Calculated properties

At the r2SCAN meta-GGA level, monoclinic Ag₂B₂TeS₃ in C2, monoclinic shows a ΔEf of -0.20 eV per atom.

At the r2SCAN meta-GGA level, rhombohedral KCd₂Zn₂P₃ in R3̄m, rhombohedral shows a ΔEf of -0.30 eV per atom.

At the r2SCAN meta-GGA level, BeZnGe2As4 in I-4 shows a ΔEf of -0.23 eV per atom.

At the r2SCAN meta-GGA level, tetragonal Y₂Zn₇Al in P4mm, tetragonal shows a ΔEf of -0.38 eV per atom.

At the r2SCAN+rVV10 level, tetragonal HgZnPb₂Sb₄ in I4̄, tetragonal shows a ΔEf of 0.07 eV per atom.

According to r2SCAN meta-GGA, monoclinic CaCuSi₂ in P2₁/m, monoclinic has a ΔEf of -0.43 eV per atom.

According to r2SCAN meta-GGA, rhombohedral CaSnSe₂ in R3̄m, rhombohedral has a ΔEf of -1.32 eV per atom.

According to DFT (PBEsol), monoclinic Nb₂Mo₂C₃ in C2/m, monoclinic has a ΔEf of -0.42 eV per atom.

According to r2SCAN meta-GGA, monoclinic K₂Y₂B₂TeO₁₀ in P2₁/c, monoclinic has a ΔEf of -2.65 eV per atom.

According to r2SCAN meta-GGA, trigonal Al₃₅SnAs₃₆ in P3̄m1, trigonal has a ΔEf of -0.29 eV per atom.

According to r2SCAN meta-GGA, orthorhombic VMo₅ in Cmmm, orthorhombic has a ΔEf of -0.08 eV per atom.

At the r2SCAN+rVV10 level, tetragonal Hg₄TeSe₃ in I4̄2m, tetragonal shows a ΔEf of -0.21 eV per atom.

At the r2SCAN meta-GGA level, Mn16Rh15AgSi16 in Cm shows a ΔEf of -0.67 eV per atom.

At the r2SCANh level, trigonal La₇Ti₈RuSb₈O₄₈ in P312, trigonal shows a ΔEf of -2.72 eV per atom.

According to HSEsol, wurtz-stannite Ag₂CdSiS₄ has a ΔEf of -0.58 eV per atom.

According to r2SCANh, monoclinic CdCo₇B₁₆O₃₂ in C2, monoclinic has a ΔEf of -2.26 eV per atom.

At the r2SCAN meta-GGA level, RbK2ScV2O8 in P-3m1 shows a ΔEf of -2.79 eV per atom.

At the r2SCAN+rVV10 level, Bi3SbTe2 in C2/c shows a ΔEf of -0.05 eV per atom.

At the r2SCAN+rVV10 level, LiSc3Se4 in I4/mmm shows a ΔEf of -1.85 eV per atom.

According to r2SCAN meta-GGA, monoclinic nickel metasilicate in C2/c, monoclinic has a ΔEf of -2.25 eV per atom.

According to r2SCAN+U+rVV10, orthorhombic CrOF in Pmn2₁, orthorhombic has a ΔEf of -2.63 eV per atom.

In the lab, MgCO3 (R-3c) shows a formation enthalpy of -1095.8 kJ/mol (magnesite, 298.15 K). According to HSE06 hybrid DFT, magnesite (MgCO3) in R-3c has a ΔEf of -2.12 eV per atom.

According to r2SCAN+rVV10, monoclinic HfTiSe₄ in P2/m, monoclinic has a ΔEf of -1.41 eV per atom.

At the r2SCAN+rVV10 level, melilite-type Ba₂ZnGe₂OS₆ shows a ΔEf of -1.48 eV per atom.